{"compound": "Ba3Sr3As2P4(11-20) surface", "space_group": "P-62m, no. 189", "system": "outermost layer a half layer of Sr, subsurface 2 Sr, from the bulk band edges", "method": "DFT-HSE06", "electron affinity [eV]": 1.41}
{"compound": "Ag6BiF12", "space_group": "P-1", "system": "(010) surface, ending in half a plane of F over Ag, half a plane of F and Ag, from the bulk band edges", "method": "DFT-r2SCAN", "electron affinity [eV]": 6.41}
{"compound": "CuZn(OH)3Cl(001) surface", "space_group": "P21/m, no. 11", "system": "outermost layer Cl, subsurface 3 H, from the bulk band edges", "method": "DFT-HSE06", "electron affinity [eV]": 2.68}
{"compound": "CoSF(001) surface", "space_group": "P2/m, no. 10", "system": "outermost layer F, subsurface Co, from the bulk band edges", "method": "DFT-r2SCAN", "electron affinity [eV]": 5.35}